| Crystal | Symmetry | Functional | Bulk modulus [GPa] |
|---|---|---|---|
| Ni3W | Pmmn, no. 59 | r2SCAN | 273 |